DFT results

RbCs2AsBr6 in Fm-3m, under biaxial strain of +1% in the (001) plane; DFT-r2SCAN; computed band gap 3.17 eV